First-principles data

When monolayer MoS₂ with 2.9 Cl per nm² adsorbed (1.40 nm² slab cell) is calculated with r2SCAN+rVV10 (remark: a rebuilt layer, which a real surface needn't reach; from a provisional projection; this coverage is unstable against its neighbours, or a lower structure was missed), the average ICOHP of uncleaved molybdenum–sulfur back bonds before the surface is modified (raised surface Mo with 3 added Cl attached) is -3.46 eV and the mean post-modification ICOHP of the unbroken back bonds to sulfur for a lifted surface molybdenum atom bonded to 3 of the added chlorine atoms is -3.92 eV.